Computed values

Ba3Pt4Zn7 (C2/m)
functional: DFT (r2SCAN)
absorption cross section per unit volume of a small sphere in water from 400 to 700 nm: 24 μm²/μm³
absorption cross section per unit volume of a small sphere in water from 700 to 1350 nm: 6.4 μm²/μm³

Ag1 Mg1 Zn1 (Imma)
functional: DFT (r2SCAN)
absorption cross section per unit volume of a small sphere in water from 400 to 700 nm: 13 μm²/μm³
absorption cross section per unit volume of a small sphere in water from 700 to 1350 nm: 2.6 μm²/μm³